Simulation summary

When Sc2SnO (P63/mmc) is calculated with DFT-HSE06, the calculated bandgap is 0.00 eV.